Computed values

Within DFT (r2SCAN), an O vacancy with added 2 F near the interface of amorphous Al2O3 on bixbyite In2O3(001) (0.1 Å into the amorphous Al2O3 from interface 1) (remark: one site in one model; shallow levels aren't counted) is found to have a q (stable for all E_F in the bixbyite In₂O₃ gap) of 0.00 e.